DFT (PBEsol) predicts that the (110) surface of BN (F-43m) (5.1 Å film) has a surface energy of 3.10 J/m². DFT (r2SCAN) predicts that the (010) surface of HfVO4 (Cmmm) (6.6 Å film) has a magnetic moment of 0.17 μB per atom. DFT (PBE) predicts that the NbW (010) surface (Cmme) (thickness t = 9.2 Å) has a surface energy of 2.69 J/m². DFT (PBE) gives a neutral P monovacancy (V_P) (site 2 of 4) in GaAl2P2As (P1) (cell size N_atoms = 24) (remark: doubtful: the moment doesn't fit the electron count, so bands are partly filled on this k-mesh) a net spin moment of the cell of 0.664 μB and a largest spin moment on one atom of 0.066 μB. DFT (PBEsol) predicts that neutral Ge on the Si site (Ge_Si) (site 3 of 3) in ordered TiSi0.75Ge0.25 (P2/m) (supercell size: 32 atoms, reference: pure elements) has a formation energy of 0.19 eV. r2SCAN+rVV10 predicts that the (100) surface of W2Ga5 (P4/mbm) (4.5 Å film) has a density of states within about 0.2 eV of the Fermi level of 0.345 states/eV per atom. PBE+D3(BJ) gives an isolated sheet of TaSe2 (P6_3/mmc) (2 monolayers) a mean distance to the nearest neighbour of 2.596 Å, a height between the outermost atoms of 9.723 Å and a mean spacing of the layers of 6.357 Å. MACE-MPA-0 (machine-learned potential) predicts that Ba2Mg (I4/mcm) has a formation energy of 0.01 eV per atom. B3PW91 predicts that Al4SbAs3 (P-43m) (remark: doubtful: it includes the strain energy of another functional's geometry) has an energy of mixing from AlSb and AlAs in the F-43m structure of 31.69 meV/atom. PET-OMat-S+D3(BJ) (machine-learned potential) gives a neutral Al monovacancy (V_Al) (site 1 of 2) in ordered Ga0.2Al0.8P (Imm2) (supercell size: 30 atoms, reference: pure elements) a formation energy of 5.21 eV. When the (11-20) surface of Re (P63/mmc) is measured, the work function is 5.08 eV (single crystal, (11-20) face, clean surface, field emission). DFT (r2SCAN) gives the hcp Re (11-20) surface (thickness t = 9.6 Å) a work function of 4.42 eV. DFT (PBE) gives Bi substituting for Cd (site 2 of 3) in Cd5ZnSe6 (R3) (1 in 10) (remark: doubtful: it includes the strain energy of another functional's geometry) a substitution energy of 1.84 eV. DFT (PBEsol) gives the ordered Zr0.5Ti0.5O2 (100) surface (C2/m) (thickness t = 18.2 Å) a mean distance to the nearest neighbour of 1.904 Å, a distance between the film's outermost nuclei of 16.50 Å and a shortest distance between two atoms of 1.727 Å. DFT (PBEsol) gives SnSi2Ge2 (Cm) a volume of 23.6 Å³ per atom. DFT (PBE) gives a (11-20) film of TaN (about 7 Å thick, with W for the outermost Ta) a work function of 4.41 eV. DFT (PBEsol) predicts that HfZr7C5N3 (Cm) has a formation energy of -1.38 eV per atom. LAK predicts that the (100) surface of LaCuOSe (P4/nmm) (6.0 Å film) has an ionization energy of 3.31 eV. PET-OMat-S (machine-learned potential) gives ordered FeNiTlTe0.5S1.5 (C2) (remark: not the ground state) a bulk modulus of 43 GPa. When CdS (P63mc) is measured, the electron affinity is 4.5 eV (approximate value). DFT (r2SCAN) gives the wurtzite CdS (11-20) surface (thickness t = 10.3 Å) an electron affinity of 4.13 eV. PBEsol+D3(BJ) predicts that neutral As on the Ga site (As_Ga) (site 3 of 3) in ordered Ga0.5Al0.5As (P1) (supercell size: 24 atoms, reference: pure elements) (remark: doubtful: it includes the strain energy of another functional's geometry) has a formation energy of 2.04 eV. revPBE gives the sphalerite-type CdTe (110) surface (thickness t = 9.3 Å) (remark: doubtful: it includes the strain energy of another functional's geometry) a surface energy of 0.11 J/m². MS2 predicts that AgSbS3 (C2/m) has a calculated band gap of 1.07 eV. HSE06@PBE gives AlGa2P3 (Cmc2_1) a calculated band gap of 2.36 eV. BLYP+D3(BJ) predicts that a (110) slab of InP (ca. 12 Å thick) has an electron affinity of 3.44 eV. rev-vdW-DF2 predicts that Bi3SbS2TeSe3 (Cm) has a volume of 28.5 Å³ per atom. MACE-MPA-0 (machine-learned potential) predicts that ordered CdSe0.5S0.5 (P4/mmm) has a bulk modulus of 64 GPa. AM05 predicts that ordered SnSi1.5Ge1.5C (P3m1) has a density of states within about 0.4 eV of the Fermi level of 0.198 states/eV per atom. DFT (r2SCAN) gives the NbCrGe (10-10) surface (P-62m) (thickness t = 11.6 Å) (remark: doubtful) a density of states within about 0.2 eV of the Fermi level of 0.708 states/eV per atom. DFT-LDA predicts that δ-Ni2Al3 (P-3m1) has a volume of 13.2 Å³ per atom. DFT-LDA gives a sheet of SnCdSSe (R3m) (1 layer) (remark: doubtful) an ionization energy of 5.78 eV. Experiment gives GaN (P63mc) an ionisation energy of 7.5 eV (p-type; sum of electron affinity and band gap). HSE06@PBE predicts that the (10-10) surface of wurtzite GaN (P63mc) (5.5 Å film) has an ionization energy of 6.59 eV. DFT (PBEsol) predicts that the MoFe (010) surface (Cmme) (thickness t = 8.3 Å) has a calculated band gap of 0.00 eV.